Calculated properties

diamond cubic Si in Fd-3m, vacancy of Si next to interstitial O, charge +1, spin 1/2, about C2v symmetry, nucleus: Si with 4 Si at 2.35 to 2.37 Å, 3.63 Å from the atom with the most spin, mean of 4 alike by HSE06 hybrid DFT (remark: the isotropic part lacks core polarization) => ²⁹Si A-tensor principal component of least magnitude -16.0 MHz, ²⁹Si principal hyperfine coupling constant (intermediate in magnitude) -16.8 MHz, silicon-29 hyperfine interaction along the principal axis of strongest coupling -21.4 MHz